DFT results

GeSiTi [P4/mmm]
functional: hybrid DFT (HSE06)
remark: doubtful: it includes the strain energy of another functional's geometry
ΔH<sub>f</sub>: -0.3 eV atom⁻¹

In4BSb5 [Imm2], +1% biaxial strain in the (001) plane
functional: DFT (r2SCAN)
first-shell In bond distance (max.): 2.857 Å
perpendicular strain ε<sub>⊥</sub> along the (001) normal: -0.979 %

CoRuTa [P6<sub>3</sub>/mmc], at 3 GPa
functional: DFT (r2SCAN)
average volume per atom: 13 Å^3/atom

AsBiTe [C2/m], at 1 GPa
functional: r2SCAN+D3(BJ)
average volume per atom: 31 Å^3/atom